Simulation summary

Within r²SCAN on HSE06 geometries, Ca on Al's site next to Zr on Al's site in alpha-Al2O3 in R-3c (charge +1, spin 1/2, about C1 symmetry, nucleus: Ca with 6 O at 2.06 to 2.40 Å, part of the defect, 4.08 Å from the atom with the most spin) is found to have a calcium-43 NQCC of -5.80 MHz and a spin density integrated over the atom's Voronoi cell of 0.016 electrons.